First-principles data

At the HSE06 level, WPt (Pmma) (remark: doubtful: it includes the strain energy of another functional's geometry) shows a formation energy of -0.3 eV per atom.
At the HSE06 level, ordered Hf1.5Zr0.5Sn (P-4m2) (remark: doubtful: it includes the strain energy of another functional's geometry) shows a formation energy of -0.4 eV per atom.
According to PET-OMat-S (machine-learned potential), GaZn2Ge (R3m) has a formation energy of 0.1 eV per atom.
According to PBEsol, InAsSSe3 (P1) has a formation energy of -0.2 eV per atom.
According to rVV10, SnWS2Se2 (P-6m2) has a formation energy of -0.3 eV per atom.
At the MS2 level, RbCuC2 (P42/mmc) shows a formation energy of 0.4 eV per atom.
At the r²SCAN+D4 level, K3AgCl4 (Cmmm) shows a formation energy of -1.8 eV per atom.
According to PBEsol, VWAgPt (Pmmm) has a formation energy of 0.1 eV per atom.
At the r2SCAN level, Cd4STeSe2 (Pc) shows a formation energy of -0.7 eV per atom.
According to r²SCAN+D3(BJ)-ATM, barium hexafluorostannate (BaSnF6) (R-3m) has a formation energy of -3.4 eV per atom.
At the BEEF-vdW level, ScBi2S4Br (C2/m) shows a formation energy of -1.0 eV per atom.
According to PET-OMat-S (machine-learned potential), MgScCu4 (F-43m) has a formation energy of -0.2 eV per atom.
According to RPA@r²SCAN, CsMgH2F (P4/mmm) has a formation energy of -1.3 eV per atom.
According to LDA, Mo3N (P6322) has a formation energy of -0.4 eV per atom.
At the PET-MAD-S 1.6 (machine-learned potential) level, BiScF6 (R-3) shows a formation energy of -3.4 eV per atom.
At the PBEsol level, LiAgSe (Cmme) shows a formation energy of -0.6 eV per atom.